compound; system; theory; remark; result
chlorine-passivated silicon (001) surface with 2×1 periodicity; "reaction SiH4(g) + Cl* → H* + SiH3Cl(g) (exchange with a surface group; the two bonds swap partners) at a surface Ge atom next to Ge, lateral cell area of 2.36 nm²"; HSE06-D3(BJ)//r2SCAN+rVV10; "not checked against measurements; includes a rearrangement after desorption; other bonds change too"; energy cost of desorbing the gaseous product from the surface -0.02 eV
OH-terminated α-quartz SiO2(0001) (geminal silanols, 9.7 OH/nm²); "etch step (*O)SiF3 + COF2(g) → *OCOF + SiF4(g) (COF2 breaking the last Si-O back bond; once the site has reacted with 1 HF), 1.44 nm² slab model"; HSE06-D3(BJ)//r2SCAN+rVV10 with a ωB97M-V cluster correction; "not checked against measurements; includes a rearrangement after desorption"; energy required to desorb the volatile reaction product -0.25 eV
Nb(110) with 0.8×10¹⁴ cm⁻² Cl adsorbed on the terrace; etch step *Nb + *Cl → NbCl(g) (the Nb is an adatom, and takes Cl from the terrace), A = 1.23 nm² per surface cell; RPBE//r2SCAN+rVV10; "not checked against measurements; its electronic state is in doubt; the open-shell product is less sure"; desorption energy of the gaseous reaction product 4.59 eV
hydroxylated monoclinic HfO2(-111) with 2.3 terminal and 2.3 bridging OH/nm²; reaction O-H* + GaEt3 → O-GaEt2* + C2H6 (first ligand exchange), lateral cell area of 1.31 nm²; rev-vdW-DF2//r2SCAN+rVV10; "not checked against measurements; includes a rearrangement after desorption; other bonds change too"; energy cost of desorbing the gaseous product from the surface -0.64 eV